First-principles data

| formula | system | theory | remark | result |
|---|---|---|---|---|
| reaction Mo((CH3)3CN)2(N(CH3)2)2* → Mo((CH3)3CN)2(N(CH3)2)* + N(CH3)2* on Mo(321) precovered with 3.0 N(CH3)2 per nm² | 1.67 nm² cell | RPBE//rev-vdW-DF2 | the program warned about an electronic state; an adsorbed state may be short-lived; the reactant is unbound in this method, so this means little | forward barrier Ea,fwd, referenced to the adsorbed reactant 6.21 eV |
| the reaction N2H4* → NH2NH* + H* on Ir(111) precovered with 7.8 Cl per nm² | 1.03 nm² cell | r²SCAN+rVV10//rev-vdW-DF2 | the same calculation in rev-vdW-DF2 missed its lab check on clean surfaces' barriers; the layer rearranges into a higher form than its reference, and a lower one may exist; the barrier may be too high, as the path starts above the reactants' lowest state; the search may have missed a lower arrangement of the layer | forward barrier Ea,fwd, referenced to the adsorbed reactant 1.86 eV |
| reaction Rh(EtCp)(CO)2* → Rh(CO)2* + (EtCp)* on Rh(111) precovered with 7.6 CO per nm² | 1.57 nm² cell | optB88-vdW//rev-vdW-DF2 | the same calculation in rev-vdW-DF2 missed its lab check on clean surfaces' barriers; only an estimate, as no saddle converged | forward barrier Ea,fwd, referenced to the adsorbed reactant 2.84 eV; ΔETS relative to the clean surface (gas-phase reference for both) 2.83 eV |
| reaction Ni(iPr-amd)2* → Ni(CH3CH(CH3)NC(CH2)NCH(CH3)CH3)(iPr-amd)* + H* on Ni/Si-terminated NiSi(111) precovered with 0.6 iPr-amd per nm² | 1.54 nm² cell, iPr-amd: N,N'-diisopropylacetamidinate | optB88-vdW//rev-vdW-DF2 | the same calculation in rev-vdW-DF2 missed its lab check on clean surfaces' barriers; the surface itself rearranges | forward barrier Ea,fwd, referenced to the adsorbed reactant 1.50 eV |
| surface reaction N2H4* → NH2NH* + H* over Ru(0001) at a Me-amd coverage of 3.1 per nm² | 1.59 nm² cell, Me-amd: N,N'-dimethylacetamidinate | optB88-vdW//rev-vdW-DF2 | the same calculation in rev-vdW-DF2 missed its lab check on clean surfaces' barriers | forward barrier Ea,fwd, referenced to the adsorbed reactant 0.85 eV; reverse Ea relative to isolated adsorbed products 1.60 eV |
| elementary step CH3C(CH)NH2* → CH2C(CH)NH2* + H* on the Al/Cu-terminated θ-CuAl2(101) surface | - | optB88-vdW//rev-vdW-DF2 | the same calculation in rev-vdW-DF2 missed its lab check | forward barrier Ea,fwd, referenced to the adsorbed reactant 1.13 eV |
| reaction Al(N(CH3)2)3* → Al(N(CH3)2)2* + N(CH3)2* on Al-terminated RuAl(100) precovered with 14.9 Al per nm² | 1.61 nm² cell | rev-vdW-DF2 | this method missed its lab check on clean surfaces' barriers; the surface itself rearranges; the layer is metastable | forward barrier Ea,fwd, referenced to the adsorbed reactant 0.87 eV |